Calculated properties

[PET-OMAD-S (machine-learned potential)] BaCd2MgPd2 in P-3m1, no. 164: volume = 23.6 Å³ per atom